Relaxed structures from a DFT study of interstitial C near the interface of nitrided SiO2 on the polar faces of 4H-SiC

They can include metastable forms and reference structures, such as a clean host or a free molecule. Learned potentials proposed many of the starting structures, and made any amorphous part.

A periodic cell (C167H6N26O124Si244, charge +1, net moment 1 μB), relaxed in HSE06:
567
Lattice="10.6704 11.089 0 -11.524 11.089 0 -0.4669 -0.38 26.8402" pbc="T T T"
C -3.532 11.787 0.565
C 7.564 11.787 0.563
C 3.289 7.292 0.707
C 0.206 7.944 0.698
C -9.492 13.148 0.731
C 1.607 13.149 0.736
C 2.863 18.377 0.708
C -0.22 19.03 0.695
C -0.967 2.938 0.82
C -4.759 6.515 0.769
C -1.391 14.026 0.826
C -5.185 17.605 0.768
C 1.216 5.058 0.886
N -2.721 8.786 0.917
N 8.374 8.784 0.915
N -5.689 9.564 0.899
N 5.406 9.567 0.897
N -0.551 10.969 0.928
N 10.545 10.967 0.923
C 0.789 16.145 0.893
N -1.849 5.823 1.034
N -8.645 10.247 0.967
N 2.451 10.249 0.971
N -6.514 12.464 0.953
N 4.581 12.466 0.955
N -4.425 14.695 1
N 6.669 14.696 1
N -7.328 15.372 1
N 3.768 15.372 1.005
N -2.275 16.91 1.038
Si -6.07 7.852 1.307
Si 5.027 7.854 1.304
Si -1.05 9.287 1.32
Si -3.992 10.006 1.279
Si 7.104 10.007 1.277
Si -1.792 12.222 1.333
Si 9.304 12.221 1.327
Si 1.566 19.636 1.348
Si -1.477 20.373 1.314
Si 0.766 3.331 1.442
Si 2.947 5.517 1.443
Si -3.05 7.075 1.424
Si 1.992 8.55 1.351
Si -6.956 10.757 1.386
Si 4.139 10.758 1.389
Si -9.945 11.411 1.377
Si 1.152 11.413 1.384
Si -4.839 12.989 1.372
Si 6.256 12.991 1.372
Si -7.762 13.677 1.383
Si 3.334 13.677 1.391
Si 2.52 16.604 1.45
Si -3.477 18.164 1.425
Si -2.321 4.135 1.453
Si -0.16 6.248 1.486
Si 0.341 14.419 1.45
Si -2.746 15.223 1.457
Si -5.68 15.866 1.457
Si 5.416 15.866 1.46
Si -0.587 17.336 1.489
C -6.105 7.772 3.22
C 4.992 7.774 3.216
C 1.99 8.498 3.248
C -0.971 9.24 3.232
C -3.967 10.029 3.207
C 7.128 10.029 3.203
C -1.839 12.223 3.237
C 9.256 12.222 3.23
C 1.565 19.584 3.246
C -1.398 20.325 3.227
C 0.746 3.333 3.308
C -2.266 4.088 3.318
C 2.882 5.565 3.31
C -0.121 6.288 3.336
C -3.12 7.057 3.298
C -6.955 10.733 3.27
C 4.14 10.734 3.273
C -9.946 11.467 3.266
C 1.151 11.47 3.274
C -4.812 12.944 3.262
C 6.283 12.946 3.263
C -7.811 13.68 3.276
C 3.285 13.68 3.285
C 0.32 14.422 3.319
C -2.691 15.175 3.324
C -5.667 15.918 3.322
C 5.428 15.917 3.326
C 2.455 16.652 3.318
C -0.547 17.375 3.341
C -3.546 18.145 3.3
Si 0.299 1.605 3.895
Si 2.453 3.83 3.923
Si -0.55 4.561 3.933
Si -3.541 5.329 3.936
Si 4.582 6.064 3.916
Si 1.589 6.788 3.92
Si -1.409 7.539 3.919
Si -4.4 8.298 3.874
Si 6.697 8.299 3.871
Si -7.389 9.005 3.876
Si 3.708 9.006 3.877
Si 0.722 9.741 3.891
Si -2.259 10.488 3.864
Si 8.838 10.486 3.855
Si -5.248 11.229 3.892
Si 5.849 11.23 3.892
Si -8.238 11.959 3.903
Si 2.859 11.96 3.912
Si -0.127 12.694 3.906
Si -3.116 13.441 3.907
Si 7.98 13.442 3.902
Si -6.098 14.178 3.909
Si 4.997 14.178 3.917
Si 2.026 14.918 3.934
Si -0.976 15.649 3.942
Si -3.966 16.416 3.938
Si 4.154 17.152 3.924
Si 1.163 17.875 3.924
Si -1.834 18.626 3.92
Si 0.295 20.827 3.882
C 0.298 1.608 5.785
C 2.446 3.836 5.805
C -0.55 4.57 5.811
C -3.543 5.326 5.815
C 4.578 6.065 5.801
C 1.585 6.794 5.808
C -1.411 7.54 5.804
C -4.405 8.284 5.782
C 6.693 8.284 5.778
C -7.388 9.005 5.782
C 3.708 9.005 5.783
C 0.726 9.743 5.792
C -2.262 10.485 5.772
C 8.834 10.48 5.76
C -5.25 11.227 5.792
C 5.847 11.228 5.792
C -8.236 11.963 5.795
C 2.86 11.965 5.807
C -0.128 12.699 5.801
C -3.113 13.44 5.801
C 7.983 13.441 5.793
C -6.093 14.183 5.797
C 4.999 14.182 5.808
C 2.017 14.924 5.821
C -0.975 15.657 5.824
C -3.965 16.411 5.82
C 4.148 17.152 5.813
C 1.16 17.88 5.815
C -1.835 18.624 5.808
C 0.299 20.826 5.78
Si 0.734 3.336 6.409
Si -2.266 4.085 6.409
Si 2.874 5.565 6.415
Si -0.13 6.306 6.412
Si -3.12 7.052 6.422
Si -6.105 7.786 6.422
Si 4.992 7.786 6.418
Si 2.006 8.515 6.426
Si -0.981 9.26 6.418
Si -3.97 10 6.411
Si 7.127 10 6.406
Si -6.958 10.73 6.413
Si 4.14 10.729 6.416
Si -9.944 11.461 6.397
Si 1.155 11.466 6.419
Si -1.835 12.203 6.411
Si 9.261 12.2 6.393
Si -4.82 12.948 6.418
Si 6.278 12.949 6.42
Si -7.799 13.69 6.411
Si 3.294 13.688 6.431
Si 0.308 14.424 6.427
Si -2.689 15.169 6.419
Si -5.676 15.913 6.42
Si 5.423 15.913 6.428
Si 2.444 16.652 6.432
Si -0.552 17.391 6.423
Si -3.548 18.141 6.418
Si 1.581 19.605 6.423
Si -1.408 20.35 6.409
C -1.41 1.107 8.272
C 0.734 3.339 8.291
C -2.272 4.092 8.281
C -5.251 4.824 8.316
C 2.875 5.565 8.294
C -0.136 6.312 8.289
C -3.118 7.048 8.315
C -6.107 7.78 8.315
C 4.989 7.78 8.309
C -9.091 8.515 8.322
C 2.003 8.515 8.324
C -0.98 9.264 8.312
C -3.972 9.998 8.306
C 7.125 9.998 8.3
C -6.96 10.729 8.311
C 4.139 10.728 8.313
C -9.941 11.456 8.278
C 1.157 11.467 8.309
C -1.833 12.203 8.299
C -4.822 12.951 8.308
C 6.277 12.954 8.309
C -7.794 13.694 8.29
C 3.293 13.692 8.32
C 0.307 14.428 8.316
C -2.693 15.173 8.302
C -5.681 15.913 8.308
C 2.441 16.65 8.32
C -0.554 17.394 8.31
C -3.548 18.138 8.311
C -1.407 20.354 8.303
Si -1.006 2.841 8.86
Si -3.966 3.595 8.934
Si 1.161 5.099 8.885
Si -1.831 5.807 8.93
Si -4.826 6.549 8.943
Si 6.266 6.549 8.935
Si 0.29 8.023 8.95
Si -2.687 8.774 8.938
Si 8.41 8.778 8.93
Si -5.679 9.498 8.943
Si 5.42 9.496 8.941
Si -8.669 10.241 8.949
Si -11.642 10.99 8.927
Si -0.545 10.983 8.942
Si -3.541 11.72 8.934
Si 7.559 11.721 8.928
Si -6.532 12.457 8.933
Si 4.571 12.454 8.937
Si -9.492 13.17 8.882
Si 1.591 13.184 8.935
Si -1.414 13.931 8.901
Si -4.404 14.681 8.921
Si -7.387 15.418 8.942
Si 0.733 16.167 8.925
Si -2.264 16.901 8.919
Si -0.134 19.122 8.935
Si -7.81 7.283 8.955
Si 3.285 7.281 8.952
Si 2.431 10.236 8.954
Si 3.72 15.419 8.954
C -1.014 2.84 10.708
C 1.162 5.111 10.746
C -9.481 13.158 10.742
C -3.958 3.6 10.827
C -1.827 5.805 10.831
C -4.823 6.549 10.839
C -2.686 8.783 10.831
C 8.412 8.787 10.824
C -5.687 9.488 10.844
C 5.415 9.484 10.841
C -11.634 11 10.832
C -0.538 10.991 10.844
C -3.541 11.727 10.831
C 7.562 11.726 10.825
C -6.537 12.457 10.829
C 4.569 12.452 10.827
C 1.593 13.183 10.834
C -1.418 13.936 10.78
C -4.409 14.686 10.815
C -7.387 15.419 10.85
C 0.73 16.174 10.82
C -2.263 16.902 10.821
C -5.257 17.636 10.831
C -0.145 19.13 10.843
C -7.819 7.276 10.862
C 3.276 7.271 10.858
C 0.276 8.019 10.858
C -8.676 10.235 10.861
C 2.426 10.229 10.861
C 3.725 15.422 10.859
Si 0.73 3.338 11.136
Si 0.297 14.429 11.339
Si -1.389 1.152 11.427
Si -2.23 4.068 11.432
Si -3.107 7.051 11.432
Si -3.983 10 11.449
Si 7.116 10.007 11.445
Si -1.823 12.219 11.439
Si -4.836 12.96 11.431
Si 6.277 12.965 11.433
Si -2.699 15.161 11.376
Si -0.556 17.407 11.424
Si -3.551 18.153 11.417
Si -5.224 4.827 11.476
Si 2.836 5.544 11.485
Si -0.123 6.278 11.485
Si -6.108 7.756 11.489
Si 4.978 7.755 11.486
Si -9.108 8.507 11.476
Si 1.982 8.494 11.48
Si -0.984 9.278 11.472
Si -6.96 10.73 11.455
Si 4.143 10.725 11.454
Si -9.937 11.489 11.497
Si 1.163 11.465 11.508
Si -7.826 13.692 11.455
Si 3.301 13.69 11.458
Si -5.679 15.918 11.465
Si 2.437 16.64 11.491
Si -1.413 20.388 11.462
C 0.733 3.331 12.859
C 0.277 14.446 13.194
C -1.367 1.18 13.324
C -2.19 4.054 13.348
C -3.098 7.064 13.295
C -3.999 10.009 13.334
C 7.109 10.018 13.331
C -6.965 10.717 13.345
C 4.142 10.711 13.34
C -1.815 12.241 13.33
C -4.848 12.981 13.299
C 6.27 12.976 13.302
C 3.306 13.697 13.343
C -2.698 15.161 13.309
C -3.548 18.166 13.281
C -5.18 4.838 13.39
C 2.814 5.503 13.422
C -0.131 6.253 13.438
C -6.125 7.731 13.412
C 4.959 7.725 13.407
C -9.132 8.488 13.359
C 1.966 8.477 13.363
C -0.992 9.311 13.38
C -7.842 13.703 13.362
C -5.647 15.927 13.38
C 2.427 16.611 13.421
C -0.577 17.418 13.398
C -1.42 20.424 13.37
C -9.935 11.507 13.487
C 1.173 11.476 13.461
Si -0.986 15.665 13.607
Si 0.357 1.845 13.884
Si -2.682 2.364 13.918
Si 2.205 3.738 13.877
Si -0.373 4.384 13.889
Si -3.421 5.337 13.918
Si -7.413 8.99 13.92
Si 3.677 8.986 13.921
Si -2.314 10.536 13.941
Si 8.799 10.574 13.934
Si -5.276 11.254 13.939
Si 5.833 11.257 13.94
Si -3.132 13.435 13.91
Si 1.959 14.864 13.933
Si -3.921 16.456 13.9
Si -1.89 18.724 13.937
Si -1.421 7.581 13.953
Si -4.396 8.267 13.965
Si 6.68 8.283 13.959
Si -8.194 11.982 13.999
Si 2.919 11.973 13.993
Si -0.109 12.776 13.982
Si -6.117 14.221 13.984
Si 5.026 14.218 13.986
Si -6.515 5.979 14.058
Si 4.53 5.968 14.052
Si 1.561 6.732 14.082
Si -10.385 9.748 14.061
Si 0.717 9.723 14.055
Si 1.157 17.835 14.065
C 0.733 3.3 15.173
H -4.383 8.265 15.445
H 6.707 8.267 15.438
O -3.126 5.459 15.528
O -7.619 8.948 15.54
O 3.48 8.945 15.541
O -3.132 13.291 15.547
O -3.569 16.534 15.498
O -2.697 2.196 15.555
O -2.556 10.749 15.572
O 8.562 10.745 15.57
O 3.249 12.036 15.607
O -7.886 12.064 15.619
C 1.289 14.32 15.601
N -2.033 18.858 15.647
O 4.544 5.676 15.689
N -1.59 7.782 15.662
N -5.227 11.515 15.677
N 5.891 11.506 15.679
C 0.363 13.387 15.738
N -6.156 14.2 15.742
N 4.955 14.195 15.743
O 4.132 16.761 15.691
N 0.731 9.432 15.799
N 1.216 17.877 15.828
N 0.3 20.497 15.8
N 1.634 6.804 15.859
Si -3.609 11.855 16.184
Si 7.509 11.851 16.186
H 0.717 3.272 16.261
Si -8.971 8.433 16.27
Si 2.126 8.448 16.282
Si -6.474 12.564 16.285
Si 4.646 12.555 16.284
Si -2.097 6.324 16.427
Si -2.506 17.373 16.386
O -1.114 16.481 16.538
O -0.726 5.45 16.69
Si -0.618 8.778 16.691
H 0.074 12.941 16.687
Si -6.514 15.589 16.732
Si 4.603 15.584 16.736
Si -1.048 19.839 16.686
Si 0.2 17.299 17.133
Si 0.616 6.264 17.179
O -4.946 5.179 17.693
O -2.857 6.774 17.748
O 0.032 7.69 17.715
O -5.391 16.27 17.691
O -3.225 17.758 17.745
O -0.425 18.704 17.675
O -8.533 8.409 17.796
O 2.567 8.474 17.808
O -1.317 9.702 17.818
O -3.611 11.974 17.759
O 7.504 11.96 17.763
O -7.593 15.021 17.841
O -1.719 20.753 17.831
O -6.62 12.61 17.898
O 4.491 12.605 17.896
O 3.535 15.023 17.857
Si -4.2 6.344 18.523
Si -4.604 17.416 18.51
O 1.163 5.664 18.604
O 0.71 16.711 18.576
O -5.121 7.665 18.695
O 6.054 7.687 18.658
O 0.273 0.65 18.828
O -0.085 11.716 18.804
Si -7.529 13.671 18.753
Si 3.597 13.671 18.761
O -9.011 13.065 18.941
O 2.118 13.067 18.976
Si -1.058 10.475 19.211
Si -1.502 21.546 19.22
Si -8.636 8.845 19.332
O -5.038 10.324 19.3
O 6.03 10.341 19.295
O -9.039 10.408 19.348
Si -3.889 11.472 19.262
Si 7.206 11.462 19.262
Si 2.494 8.849 19.361
O 2.132 10.421 19.451
Si -9.804 11.822 19.556
Si 1.333 11.821 19.593
Si -5.557 8.833 19.729
Si 5.576 8.827 19.711
O 8.571 10.796 19.762
O -2.49 10.878 19.762
O -3.636 5.799 19.925
O 3.988 8.712 19.94
O -7.151 8.778 19.944
O -4.076 16.879 19.928
Si 0.694 6.376 20.03
Si 0.254 17.442 20.004
O 0.998 18.905 20.047
O -0.942 6.208 20.125
O 1.449 7.833 20.082
O -4.121 12.807 20.132
O 7.016 12.802 20.136
O -1.379 17.271 20.111
O -6.916 13.864 20.224
O 4.222 13.869 20.226
O -0.365 9.824 20.559
O -0.794 20.905 20.567
O -2.153 3.875 20.85
Si -2.276 5.502 20.751
Si -2.714 16.579 20.751
O -2.599 14.953 20.852
O -4.904 8.458 21.147
O 6.253 8.463 21.121
O -10.091 11.952 21.156
O 0.976 11.973 21.175
Si -3.159 2.695 21.335
Si -3.615 13.78 21.335
O 1.199 5.666 21.4
O 0.769 16.753 21.382
Si -6.403 13.693 21.745
Si 4.723 13.692 21.749
Si -10.875 10.685 21.83
Si 0.208 10.688 21.835
O -4.984 14.464 21.884
O 6.142 14.462 21.891
O -3.479 10.401 22.144
O -2.523 6.1 22.222
O 7.631 10.415 22.167
O -6.085 12.159 22.178
O 5.035 12.156 22.171
O -2.949 17.185 22.219
O -2.436 1.831 22.501
Si -4.484 9.199 22.501
Si 6.632 9.2 22.49
O -2.894 12.909 22.495
O -0.554 0.062 22.774
O -9.824 9.924 22.8
O 1.263 9.93 22.802
O -1.003 11.14 22.776
O -7.535 14.206 22.757
O 3.587 14.199 22.761
Si 1.298 5.778 23.005
Si -2.56 11.406 22.999
Si 8.561 11.418 23.011
Si 0.873 16.858 22.989
O 5.341 9.801 23.243
O -5.753 9.817 23.276
O -3.749 8.141 23.425
O 7.355 8.141 23.423
O 1.843 4.367 23.536
Si -3.359 6.591 23.491
O 2.343 6.917 23.463
Si 4.875 11.311 23.541
O 1.428 15.445 23.507
Si -3.783 17.679 23.49
O 1.914 17.998 23.458
Si -6.231 11.325 23.557
O -4.692 5.696 23.69
O -5.117 16.786 23.69
O -0.088 6.11 23.757
O -0.509 17.182 23.751
O -7.789 11.296 23.895
O 3.315 11.296 23.874
Si 3.191 3.661 24.04
Si 2.772 14.746 24.032
Si -9.059 10.357 24.168
Si 2.044 10.363 24.162
O -2.917 11.091 24.563
O 8.211 11.103 24.576
O -6.514 7.314 24.686
O 4.587 7.314 24.692
O 4.202 4.68 24.782
Si -5.803 5.863 24.839
Si 5.297 5.862 24.84
O -2.451 6.534 24.806
Si -8.109 7.517 24.798
Si 2.993 7.524 24.8
O 5.728 11.933 24.79
O -5.381 11.96 24.801
O 3.772 15.771 24.78
O -2.871 17.619 24.801
O -8.545 9.046 24.933
O 2.563 9.056 24.93
Si -0.968 6.047 25.111
O -10.009 11.228 25.134
O 1.101 11.232 25.135
O -8.875 13.63 25.075
O 2.225 13.634 25.073
Si -1.389 17.129 25.108
O -0.047 2.168 25.234
O -0.468 13.254 25.238
O -2.819 2.359 25.37
O -3.236 13.441 25.37
O -1.12 4.47 25.491
Si -3.916 11.947 25.525
Si 7.187 11.945 25.524
O -1.543 15.555 25.496
Si 1.431 1.657 25.692
Si 1.011 12.749 25.696
Si -1.36 2.91 25.843
Si -1.781 13.996 25.848
O 2.544 6.719 26.144
O -0.299 7.138 26.147
O 2.12 17.799 26.145
O -0.719 18.22 26.144
O -4.994 5.874 26.23
O -5.415 16.962 26.23
H 0.787 4.685 26.637
H 0.362 15.77 26.644
